Calculated properties

Nb6AlSi2C3 (Cmcm) was studied in vdW-DF-C09 (remark: doubtful: it includes the strain energy of another functional's geometry), where its energy of mixing from Nb2AlC and Nb2SiC in the P63/mmc structure equals 11.62 meV/atom.